formula, case, method, remark, Bader charge of Si (ground state) [e], "Bader charge of Si (with the core hole, counting its charge) [e]", adsorbate's gain of Bader electrons with the core hole (which overstates the charge transfer)
bare TiN(100), "Si atom (bonded to 3 H and N, and to N of the surface) of intact adsorbed trisilylamine, coverage 0.86 per nm²", r²SCAN on r²SCAN+rVV10 geometries, "at best metastable, as a reacted form is lower", 2.83, 2.10, 0.78